DFT results

| Crystal | Case | Functional | Remark | Log10 of the uptake rate on Mo(110) over that on Si3N4 (150 °C) | Log10 of the uptake rate on Mo(110) over that on Si3N4 (250 °C) | Log10 of the uptake rate on Mo(110) over that on Si3N4 (350 °C) |
|---|---|---|---|---|---|---|
| bare Mo(110) against amorphous Si3N4 having 4.3 NH2 and 4.3 NH sites per nm² | initial uptake of Mo(CO)6 after the inhibitor 1-octanethiol (100 Pa; a full layer wherever it stays), precursor supplied at 10 Pa | transition-state theory on rev-vdW-DF2//r2SCAN+rVV10 (no better than guessing on published processes) | this method missed its lab check on sticking probabilities; first steps on ideal surfaces, not a film's selectivity; one patch of a glass that a learned potential made; the slab has a lower form; this approach missed its lab check on selectivity; uptake on Mo(110) is rough | -32.2 | -26.7 | -22.9 |